Calculated properties

Compound  Case  Method  Remark  Result
P63/mmc MoTe2(0001) on P-4m2 InGaSb2(112) [zincblende (110)]  -  r2SCAN+rVV10  -  work of interfacial separation 0.24 J/m^2; minimum distance across the interface d_min 3.75 Å; dipole-induced potential shift at the interface 0.02 eV
P3221 SiO2(10-10) on Im-3m Mo(110)  -  r2SCAN+rVV10  an idealized interface; this method failed its lab check  ion-relaxed inverse interfacial capacitance C_i⁻¹ -2.5 m²/F; relaxed-ion equivalent oxide thickness change ΔEOT -0.9 Å
Hf2Nd2O7 deposited on Si  -  dielectric-dependent PBE0  a learned potential made the glass; this method failed its lab check; 4f levels left out  calculated energy gap of the insulator 5.649 eV
TiC(100) on top of MgCl2(0001)  -  r2SCAN+rVV10  -  minimum distance across the interface d_min 3.12 Å; dipole-induced potential shift at the interface 0.60 eV
Si(001)/PtSi(001) heterointerface with Ge atoms occupying Si sites  0.84 x 10^14 cm^-2  r2SCAN  an idealized interface; this method failed its lab check  energy of segregation from the silicon interior to the interface -0.12 eV; interfacial segregation energy relative to bulk PtSi -0.58 eV; solute partitioning energy from silicon into PtSi 0.46 eV
largely disordered Ti3Be/HfO2 interface  -  r2SCAN with HSE06 band edges  a learned potential made the glass; doubtful  barrier height Φ_Bp 4.241 eV
GaP(100) grown on WO3(001)  -  r2SCAN+rVV10 with HSE06 band edges  -  valence band step from WO3 to GaP 1.70 eV; conduction band step from WO3 to GaP 2.24 eV
ZrO2 deposited on GaSb  -  r2SCAN  a learned potential made the glass; this method failed its lab check  dielectric film density 5.262 g/cc; gate dielectric optical permittivity ε_opt 4.525
K2PdCl6(111) grown on InGa3N4(010) [wurtzite (11-20)]  -  r2SCAN+rVV10 with HSE06 band edges  -  valence band step from InGa3N4 to K2PdCl6 -1.03 eV; conduction band step from InGa3N4 to K2PdCl6 -1.08 eV
FeGa3(101) grown on cubic HfO2(110)  -  r2SCAN+rVV10 with HSE06 band edges  -  valence band step from HfO2 to FeGa3 3.27 eV; conduction band step from HfO2 to FeGa3 -1.24 eV
Er3Si5 deposited on Si(111), with segregated Ir  -  r2SCAN with HSE06 band edges  this method failed its lab check; 4f levels left out  barrier height Φ_Bn 0.18 eV; barrier height Φ_Bp 0.94 eV
LaAsTe(100) on top of SiGe(110)  -  r2SCAN+rVV10  -  work of interfacial separation 0.78 J/m^2; minimum distance across the interface d_min 2.63 Å; dipole-induced potential shift at the interface -2.51 eV
AlAs(111)A grown on La2O2S(0001)  -  r2SCAN+rVV10 with HSE06 band edges  -  valence band step from La2O2S to AlAs 2.46 eV; conduction band step from La2O2S to AlAs 0.35 eV
CuAl on 6H-SiC(000-1)  -  r2SCAN with HSE06 band edges  this method failed its lab check  barrier height Φ_Bn 2.26 eV; barrier height Φ_Bp 0.65 eV
interfacial Sn_In in TiN(001)/InP(001)  1.43 x 10^14 cm^-2  HSE06  the Fermi level reaches a band edge; an idealized interface; the same calculation in r2SCAN failed its lab check on Si and Ge  electron SBH 0.11 eV; p-type Schottky barrier height 1.24 eV
rhombohedral Ga2O3(01-12) on top of MgPdF6(01-12)  -  r2SCAN+rVV10  -  work of interfacial separation 0.89 J/m^2; minimum distance across the interface d_min 1.90 Å; dipole-induced potential shift at the interface -1.85 eV